Simulation summary

At the r2SCAN+SOC level, a (110) slab of Pt (I4/mmm, no. 139) (7.1 Å thick layer) (remark: doubtful: it includes the strain energy of another functional's geometry) shows a surface energy σ of 1.59 J m⁻². In experiments on Pt (Fm-3m), the mean surface energy is 2.28 J/m² (at the melting point). According to r2SCAN, a (100) slab of AlInCu₂Te₄ (I4̄2m, no. 121) (9.1 Å thick layer) has a surface energy σ of 0.57 J m⁻². According to HSE06, a (110) slab of Ga₅Sc₄Ca (P4/mmm, no. 123) (9.5 Å thick layer) (remark: doubtful: it includes the strain energy of another functional's geometry) has a surface energy σ of 1.03 J m⁻². At the LDA level, the (110) surface of Nb4N5 (I4/m) (9.7 Å film) (remark: doubtful: it includes the strain energy of another functional's geometry) shows a surface energy σ of 2.72 J m⁻². According to PBEsol, a (001) slab of NiMoSi (Pnma, no. 62) (10.4 Å thick layer) has a surface energy σ of 2.89 J m⁻². According to mBEEF, a (010) slab of Ir₂S₃ (Pbcn, no. 60) (12.0 Å thick layer) (remark: doubtful: it includes the strain energy of another functional's geometry) has a surface energy σ of 1.33 J m⁻². According to r2SCAN+D4, a (010) slab of CdSr₂TeO₆ (C2/m, no. 12) (11.5 Å thick layer) has a surface energy σ of 1.25 J m⁻². At the LDA level, a (100) slab of Ga₃ZnCa (I4̄m2, no. 119) (8.3 Å thick layer) (remark: doubtful: it includes the strain energy of another functional's geometry) shows a surface energy σ of 1.07 J m⁻². At the MEAM (force field) level, a (110) slab of PtCo₂ (I4/mmm, no. 139) (9.3 Å thick layer) shows a surface energy σ of 2.29 J m⁻². At the r2SCAN level, a (110) slab of AlCa₂Sr (P4mm, no. 99) (8.2 Å thick layer) shows a surface energy σ of 0.55 J m⁻². According to TM, a (100) slab of ordered Mg₀.₅Hg₀.₅Se (Pna2₁, no. 33) (3.7 Å thick layer) (remark: doubtful: it includes the strain energy of another functional's geometry) has a surface energy σ of 0.32 J m⁻². According to HSE12s, a (001) slab of FeLa₃C₃ (Cmcm, no. 63) (10.9 Å thick layer) (remark: doubtful: it includes the strain energy of another functional's geometry) has a surface energy σ of 0.95 J m⁻². According to PBEsol, a (112̄0) slab of CuCs₅Sb₂ (R3̄m, no. 166) (9.5 Å thick layer) has a surface energy σ of 0.27 J m⁻². According to r2SCAN+rVV10, a (110) slab of Al₄Cu₃Co (P4/mmm, no. 123) (4.1 Å thick layer) has a surface energy σ of 1.57 J m⁻². According to HISS, a (101) slab of Cr₃W₂V (P4/mmm, no. 123) (11.2 Å thick layer) (remark: doubtful: it includes the strain energy of another functional's geometry) has a surface energy σ of 4.15 J m⁻². At the r2SCAN+SOC level, a (010) slab of Ag₂MgSiSSe₃ (Cm, no. 8) (16.2 Å thick layer) (remark: doubtful: it includes the strain energy of another functional's geometry) shows a surface energy σ of 0.45 J m⁻².